First-principles data

r2SCAN+U+rVV10 shifted to the HSE06 gap gives BaFeCl4 (I4122) a long-wavelength limit of the optical refractive index n_∞ of 1.67, an ε_inf of 2.78, a n at 589 nm of 1.69, an optical birefringence (λ → ∞) of 0.036, a birefringence (λ = 589 nm) of 0.039 and an Abbe's number of 37. r2SCAN shifted to the HSE06 gap predicts that BaZn3(CO3)4 (R32) has a long-wavelength limit of the optical refractive index n_∞ of 1.72, an ε_inf of 2.97, a n at 589 nm of 1.74, an optical birefringence (λ → ∞) of 0.166, a birefringence (λ = 589 nm) of 0.175 and an Abbe's number of 60. r2SCAN shifted to the HSE06 gap gives hexagonal praseodymium sesquioxide a long-wavelength limit of the optical refractive index n_∞ of 2.03, an ε_inf of 4.14, a n at 589 nm of 2.07, an optical birefringence (λ → ∞) of 0.030, a birefringence (λ = 589 nm) of 0.031 and an Abbe's number of 38. r2SCAN shifted to the HSE06 gap gives beta-RbCuC2 a long-wavelength limit of the optical refractive index n_∞ of 1.87, an ε_inf of 3.51, a n at 589 nm of 2.00, an optical birefringence (λ → ∞) of 0.625, a birefringence (λ = 589 nm) of 0.824 and an absorption threshold for vertical transitions at α = 1 μm⁻¹ of 3.11 eV. r2SCAN shifted to the HSE06 gap predicts that NiPt2S4 (Fd-3m) has a long-wavelength limit of the optical refractive index n_∞ of 4.75, an ε_inf of 22.6, a n at 589 nm of 4.59, an absorption threshold for vertical transitions at α = 1 μm⁻¹ of 1.13 eV, a calculated absorption onset energy minus bandgap of 0.62 eV and an absorption threshold for vertical transitions at α = 10 μm⁻¹ of 1.34 eV. r2SCAN shifted to the HSE06 gap predicts that LiP (P212121) has a long-wavelength limit of the optical refractive index n_∞ of 2.96, an ε_inf of 8.75, a n at 589 nm of 3.55, an optical birefringence (λ → ∞) of 0.140, a birefringence (λ = 589 nm) of 0.303 and an absorption threshold for vertical transitions at α = 1 μm⁻¹ of 1.89 eV. r2SCAN shifted to the HSE06 gap gives rubidium niobate (P4mm) a long-wavelength limit of the optical refractive index n_∞ of 1.96, an ε_inf of 3.85, a n at 589 nm of 2.02, an optical birefringence (λ → ∞) of 0.072, a birefringence (λ = 589 nm) of 0.101 and an Abbe's number of 24. r2SCAN shifted to the HSE06 gap predicts that RbSmO2 (R-3m) has a long-wavelength limit of the optical refractive index n_∞ of 1.85, an ε_inf of 3.42, a n at 589 nm of 1.88, an optical birefringence (λ → ∞) of 0.075, a birefringence (λ = 589 nm) of 0.081 and an Abbe's number of 38.